First-principles data

Within transition-state theory on rev-vdW-DF2//r2SCAN+rVV10, aniline adsorbed on amorphous Al₂O₃ bearing 7.2 fluorine atoms per square nanometer (lateral cell area 1.11 nm², under 10 Pa of gas) (remark: not checked against measurements; includes a rearrangement of the surface; one patch of a glass that a learned potential made; the slab has a lower form) is found to have a log10 of the equilibrium fractional coverage by the intact molecule, ignoring reactions (250 °C) of 0.0.
The reaction Si-Si + H2O → Si-OH + H-Si of one molecule with one Si-Si bond in amorphous SiO_x (x = 1.75) in a supercell of composition Si₄₀O₇₀ (at one 2.35 Å bond picked for a low product and as typical, with the attacked Si bonded to 3 O and 1 Si, and the leaving Si to 3 O and 1 Si at angles of 102°, 103° and 132° to the bond) was studied in r2SCAN on r2SCAN+rVV10 geometries (remark: barely checked against measurements; the glass is a bond-switching model; other bonds change too; probably about 0.2 eV too low, to judge by coupled cluster on molecules), where its transition-state energy (relative to the free gas and the empty glass) equals 1.97 eV and its activation barrier (from the molecule's lowest state beside the bond) equals 2.39 eV.
The reaction [C2H5O]* + Ru(PhEt)(Et-chd) → [C2H5O]Ru(PhEt)* + Et-chd (Ru(PhEt)(Et-chd) = (1-ethyl-1,4-cyclohexadiene)(ethylbenzene)ruthenium) at a full inhibitor layer of ethanol (bound by EtOH → C2H5O* + ½ H2; 6.7 per nm²), less one molecule per cell, on bare TiN(100) surface (lateral cell area 1.78 nm², under 10 Pa of gas) was studied in transition-state theory on optB88-vdW//r2SCAN+rVV10 (remark: not checked against measurements; from a constrained structure, not a true saddle; its electronic state is in doubt; the final products' energy is unknown; with estimated vibrations), where its log10 of the net rate per site in s⁻¹, ignoring competing reactions (150 °C) equals -39.2, its log10 of the net rate per site in s⁻¹, ignoring competing reactions (250 °C) equals -32.0 and its log10 of the net rate per site in s⁻¹, ignoring competing reactions (350 °C) equals -27.1.
Cu2ScAl [Fm-3m] was studied in DFT (r2SCAN) (remark: not checked against measurements), where its product ρλ of resistivity and mean free path (constant mean free path) equals 12.4 ×10⁻¹⁶ Ω m².
Within r2SCAN ΔSCF, lithium incorporated on the gallium sublattice in cubic GaAs (charge -2, atom: As with 3 Ga at 2.40 to 2.41 Å and 1 Li at 2.42 Å, 2.4 Å from the defect) (remark: such values missed their lab check; one k-point can split like atoms by about 0.3 eV) is found to have a core-level As 3d binding-energy shift (relative to the perfect crystal) of -1.07 eV, an initial-state part of the As 3d shift (relative to the perfect crystal) of -1.14 eV and a final-state (screening) part of the As 3d shift (relative to the perfect crystal) of 0.07 eV.
the gas-phase reaction GeMe3(SMe) → GeMe3 + SMe was studied in PBE0-D3(BJ), where its Ge-S distance to the leaving ligand in the reactant equals 2.230 Å, its total Wiberg-Mayer bond order to the leaving ligand equals 0.92, its relaxed force constant of the bond that breaks equals 204 N/m, its Bader charge on the leaving ligand in the reactant equals -0.46 e and its electronic dissociation energy to unrelaxed fragments equals 336 kJ/mol.
MoF6 adsorbed on a full inhibitor layer of acetylacetone (enol) (bound by Hacac → C5H7O2* + H*; 0.7 per nm²) on amorphous SiO₂ surface bearing 4.1 OH groups per nm² (lateral cell area 1.45 nm², under 10 Pa of gas) was studied in transition-state theory on optB88-vdW//r2SCAN+rVV10 (remark: not checked against measurements; one patch of a glass that a learned potential made; the slab has a lower form; with estimated vibrations), where its log10 of the equilibrium fractional coverage by the intact molecule, ignoring reactions (400 °C) equals -5.9.
The reaction O-H* + Hf(NMe2)4 → O-Hf(NMe2)3* + HNMe2 (with further changes of bonds; Hf(NMe2)4 = tetrakis(dimethylamido)hafnium) on amorphous Si₂N₂O (1.7 NH₂/nm², 3.4 OH/nm², 3.4 NH/nm²) (lateral cell area: 1.18 nm²) was studied in r2SCAN+rVV10 (remark: not checked against measurements; its edge-sharing tetrahedra may be unusually reactive; one patch of a glass that a learned potential made; other bonds change too; the slab has a lower form), where its reaction energy (from the separated reactants to the adsorbed products) equals -2.31 eV, its reaction energy (from the separated reactants to the separated products) equals -1.77 eV and its desorption energy of the gaseous product equals 0.54 eV.